1. GaLa$_4$N$_2$ [Cmcm, no. 63]: r²SCAN average La Bader charge 1.35 e, average Ga Bader charge -1.72 e, average N Bader charge -1.83 e
2. Ca$_4$N$_2$PbTl [Amm2, no. 38]: r²SCAN Ca 3d projected DOS at the Fermi level (states/eV per Ca atom) 0.077, Tl 6s projected DOS at the Fermi level (states/eV per Tl atom) 0.050, Tl 6p projected DOS at the Fermi level (states/eV per Tl atom) 0.39, Pb 6s projected DOS at the Fermi level (states/eV per Pb atom) 0.027, Pb 6p projected DOS at the Fermi level (states/eV per Pb atom) 0.56, N 2p projected DOS at the Fermi level (states/eV per N atom) 0.11
3. AuMg$_3$Zn$_8$ [R3m, no. 160]: r²SCAN real relative permittivity (n² − k²) at 633 nm -25, dielectric loss factor ε″ at 633 nm wavelength 42
4. Ni$_4$Sb$_3$Se$_5$ [R3, no. 146]: r²SCAN volume per atom 18.4 Å3/atom
5. AlAuCa$_2$ [Amm2, no. 38]: r²SCAN N(E$_F$) 0.75 per eV per atom
6. Ba$_2$SrTe$_3$ [P$\bar{3}$m1, no. 164]: r2SCAN + SOC valence-band spin splitting 0.00 meV, linear spin-splitting coefficient for holes 0.00 eV Å, conduction-band spin splitting Δ$_c$ 0.00 meV, coefficient α of the linear-in-k spin splitting in the conduction band 0.00 eV Å
7. As$_2$La$_4$PS [P2/m, no. 10]: r2SCAN+rVV10 imaginary part of the dielectric constant due to interband transitions at 0.5 eV 1.1, imaginary part of the dielectric constant due to interband transitions at 0.75 eV 0.35, imaginary part of the dielectric constant due to interband transitions at 1 eV 0.23, imaginary part of the dielectric constant due to interband transitions at 1.25 eV 0.36, imaginary part of the dielectric constant due to interband transitions at 1.5 eV 1.5, imaginary part of the dielectric constant due to interband transitions at 2 eV 6.1
8. CaMg2Ag3 [P4/mmm]: r²SCAN bulk elastic modulus 57 GPa
9. strontium scandate [Fd$\bar{3}$m, no. 227]: r²SCAN shear elastic modulus 40.1 GPa, tensile modulus 110 GPa, Poisson ratio (ν) 0.37, density 4.05 g/cm³, incompressibility K 138 GPa, universal anisotropy factor A$_U$ 2.2 [experiment: SrSc2O4 (Pnma): density = 4.59 g/cm³]
10. Cs$_2$K$_2$O$_4$Os [C2/m, no. 12]: r²SCAN Curie-Weiss temperature θ$_{CW}$ -7.3 K
11. Au$_3$LaZn [Pnma, no. 62]: r²SCAN average QTAIM atomic volume of La 20.5 Å3, average QTAIM atomic volume of Au 23.4 Å3, average QTAIM atomic volume of Zn 14.0 Å3
12. C$_{11}$H$_{16}$NO$_5$P [P2$_1$, no. 4]: r2SCAN+rVV10 shifted to the HSE06 gap long-wavelength refractive index 1.65, electronic contribution to the dielectric constant 2.72, index of refraction at 589 nm 1.67, double refraction at long wavelengths 0.091, birefringence at 589 nm 0.100, ν$_d$ 36
13. BaCaF$_7$Fe [P2/c, no. 13]: r2SCAN+U elastic stiffness constant C$_{44}$ 20.1 GPa, elastic stiffness constant C$_{55}$ 21.1 GPa, elastic stiffness constant C$_{66}$ 35.1 GPa, elastic stiffness constant C$_{15}$ -3.7 GPa, elastic stiffness constant C$_{25}$ 7.2 GPa, elastic stiffness constant C$_{35}$ -3.3 GPa
14. AuCa$_5$Ga$_2$ [I4/mcm, no. 140]: r²SCAN bulk elastic modulus 36 GPa
15. CrNi8Ir2 [C2/m]: r²SCAN magnetic moment on the chromium atom -2.67 μB, magnetic moment on the iridium atom 0.48 μB
16. simple hexagonal graphite (carbon): r2SCAN+rVV10 imaginary part of the dielectric constant due to interband transitions at 0.5 eV 5.6, imaginary part of the dielectric constant due to interband transitions at 0.75 eV 6.3, imaginary part of the dielectric constant due to interband transitions at 1 eV 7.3, imaginary part of the dielectric constant due to interband transitions at 1.25 eV 7.2, imaginary part of the dielectric constant due to interband transitions at 1.5 eV 6.4, imaginary part of the dielectric constant due to interband transitions at 2 eV 5.3